Simulation summary

Compound  Space group  Case  Theory  Remark  Result
W  Im-3m  in uniaxial strain normal to (110), lateral lattice held  r2SCAN  -  true tensile stress (at 1.2% tensile strain) 6.27 GPa; true tensile stress (at 3% tensile strain) 14.8 GPa; true tensile stress (at 6% tensile strain) 26.9 GPa; true tensile stress (at 9% tensile strain) 36.3 GPa; true tensile stress (at 12% tensile strain) 43.1 GPa; true tensile stress (at 15% tensile strain) 47.7 GPa
Mo  Im-3m  in uniaxial strain normal to (110), lateral lattice held  r2SCAN  past the first instability in r2SCAN  true tensile stress (at 21% tensile strain) 44.0 GPa; true tensile stress (at 24% tensile strain) 45.6 GPa; true tensile stress (at 27% tensile strain) 46.2 GPa; true tensile stress (at 30% tensile strain) 46.0 GPa; true tensile stress (at 33% tensile strain) 45.4 GPa; true tensile stress (at 36% tensile strain) 44.5 GPa
tantalum nitride (TaN)  P-6m2  WC structure, under uniaxial tensile stress along [0001]  RPBE  -  true tensile stress (at 15% tensile strain) 77.4 GPa
ruthenium (Ru)  P63/mmc  under uniaxial tension along [10-11], all other stress components relaxed  r2SCAN  -  true tensile stress (at 10.6% tensile strain) 28.9 GPa; true tensile stress (at 11.2% tensile strain) 26.2 GPa; true tensile stress (at 12.5% tensile strain) -23.1 GPa